Simulation summary

formula	case	functional	remark	¹⁷O QCC (C_Q) [MHz]	η (EFG)
InGaZnO$_{4}$ in the amorphous state	O atom (bonded to 1 Ga and 3 Zn at 1.89 to 2.00 Å), quenched, defect-free, sample ID 6	DFT (r2SCAN)	such values missed their lab check; a learned potential made the glass; the sign means little, as η is near 1	1.91	0.95